1. gadolinium and tantalum co-doped HfO2, antipolar orthorhombic phase (Pbca), at 3.12% and 3.12% of cation sites, respectively, fully relaxed Hf30GdTaO64 supercell, one special quasi-random structure: PBEsol (remark: not checked against measurements) E − E_Pca2_1 -16.9 meV per formula unit
2. m-phase HfO2 (P21/c) containing lanthanum at 12.5% and tungsten at 6.25% of all cations, fully relaxed Hf26La4W2O64 supercell, one special quasi-random structure: LDA (remark: not checked against measurements; the monoclinic phase is strongly distorted) E − E_Pca2_1 -18.6 meV per formula unit
3. orthorhombic antipolar Hf0.5Zr0.5O2 (space group No. 61, Pbca) containing erbium on 12.5% of its cation sites and charge-balancing oxygen vacancies on 3.12% of its O sites, fully relaxed Hf14Zr14Er4O62 supercell, one special quasi-random structure: HSE06 on r2SCAN+rVV10 geometries (remark: not checked against measurements) E − E_Pca2_1 0.8 meV per formula unit
4. HfO2:Sr (3.12 cat%) in the monoclinic P21/c phase with compensating V_O on 1.56% of sites, fully relaxed Hf31SrO63 supercell, one special quasi-random structure: r2SCAN+rVV10 (remark: not checked against measurements) E − E_Pca2_1 -31.2 meV per formula unit